[HSEsol] ordered In0.5Al0.5Se(001) surface in #15, thickness t = 22.1 Å: calculated E_g (direct) = 1.527 eV
[HSE06] Tl3TeO3F3 in #146, Zn_Tl (next to 3 F and 3 O), 1-in-9 replacement: substitution energy E_sub = 0.3 eV
[HSE06] RbO4Br in Pnma, (100) surface, 4.7 Å film: conduction band minimum below the vacuum level = 2.6 eV
[HSE12s] LaOs2B2 in Fddd: density of states within about 0.4 eV of the Fermi energy = 0.323 states/eV per atom
[HSE06] CaYAgAl(110) surface in #216, thickness t = 10.2 Å: calculated band-gap energy = 0.0 eV
[GGA-PBEsol] KErTe2(11-20) surface in #166, thickness t = 4.4 Å: maximum atom-resolved spin moment = 2.660 Bohr magnetons
[MACE-MPA-0 (machine-learned potential)] Sc6ZnAl5 in Cmmm (remark: without LO-TO splitting): highest phonon wavenumber at q = 0 (without LO–TO splitting) = 296 cm-1
[rev-vdW-DF2] Al2Te2S3 in #12: compression modulus = 22 GPa
[r²SCAN+rVV10] Fe2CoGaC in #10, N_C, 1-in-6 replacement (remark: doubtful: it includes the strain energy of another functional's geometry): substitution energy E_sub = -0.8 eV
[GGA-PBEsol] VGe2(100) surface in #139, thickness t = 4.9 Å: work function Φ = 4.7 eV
[GGA-PBEsol] La5SiTe4 in #87, Y_La (next to 2 Si and 4 Te), 1-in-20 replacement: substitution energy E_sub = 0.4 eV
[TASK] AmCl3(0001) surface in #176, thickness t = 8.2 Å: maximum atom-resolved spin moment = 6.246 Bohr magnetons
[TM] Nb3W5 in #229, neutral Vac_W (next to 8 W), supercell of 32 atoms, under niobium-rich conditions (remark: doubtful: it includes the strain energy of another functional's geometry): defect formation enthalpy ΔH_f = 5.6 eV
[r²SCAN] Ca3Zn9In2Ga in #42: average volume per atom = 20 Å³ per atom
[HSE06] RaSr2S3 in P-3m1, (11-20) surface, 8.7 Å film: calculated band-gap energy = 3.0 eV
[r²SCAN] YCuAl in #157, In_Al, 1-in-9 replacement: substitution energy E_sub = 0.0 eV
[r²SCAN+SOC] Ta3W2 in I4/mmm: density of states within about 0.4 eV of the Fermi energy = 0.903 states/eV per atom
[GGA-PBEsol] MnCoAl12 in #38: density of states within about 0.4 eV of the Fermi energy = 0.347 states/eV per atom
[r²SCAN] SrYGa4 in #119, Ba_Sr, 1-in-5 replacement: density of states within about 0.4 eV of the Fermi energy = 0.522 states/eV per atom
[r²SCAN+D3(BJ)] ordered CaGa1.5Al0.5(010) surface in #8, thickness t = 6.7 Å: work function Φ = 3.8 eV
[PET-MAD-S 1.6 (machine-learned potential)] Hf2TiMoSi2 in P21/m: formation energy = -0.8 eV per atom
[HSE06] La2ZnPtO6(11-20) surface in #148, thickness t = 11.4 Å: surface energy γ = 1.2 J/m²
[GGA-PBEsol] Sr4Au6AlGa in #42: calculated band-gap energy = 0.0 eV
[r²SCAN] ZnTa2SO5 in #6, dopants far apart: pair interaction energy E_int (negative values indicate attraction) = -0.311 eV
[r²SCAN] CaPtSn(10-10) surface in #189, thickness t = 12.7 Å: surface energy γ = 1.0 J/m²
[HSE06] Zr2WMoC4 in #10, neutral Zr_W, 32 atoms per supercell: density of states within about 0.4 eV of the Fermi energy = 0.263 states/eV per atom
[MGGAC] Cs3Li3As2 in R-3m, neutral Cs vacancy (18-fold site), 32-atom cell: total spin magnetic moment of the cell = 0.995 Bohr magnetons, maximum atom-resolved spin moment = 0.053 Bohr magnetons
[r²SCAN+rVV10] La4Te3S in R-3m, (11-20) surface, 4.4 Å film: calculated band-gap energy = 0.0 eV
[r²SCAN+D3(BJ)-ATM] ZrVCuAgGa4 in #25: calculated band-gap energy = 0.0 eV
[r²SCAN] ilmenite-type LiNbO3 in #148, Ir_Nb, 1-in-8 replacement (remark: doubtful): maximum atom-resolved spin moment = 0.955 Bohr magnetons
[HISS] V6Cr7 in R-3m, Mo substituting for V (15-fold site), 1 in 24: density of states within about 0.4 eV of the Fermi energy = 0.526 states/eV per atom
[HSE06] TlCdInBr6, film, in (11-20) orientation,, roughly 10 angstroms thick: ionization potential (IP) = 7.5 eV